Simulation summary

(101) surface of α-cristobalite SiO2 with 4.9 Q³ silanols/nm², band of the Si-O stretch of OH bonded to Si (mixed with the motion of the slab's own bonds; bend of OH bonded to Si; the higher in wavenumber of 2 such; 6 modes per cell) at the reacting site before the step O-MoOCl3* + NH3 → O-MoOCl2(NH2)* + HCl (earlier: MoOCl4 binds at O-H and loses Cl as HCl), 1.6 nm² per periodic cell by rev-vdW-DF2 -> average interatomic distance in the bonds that stretch 1.635 Å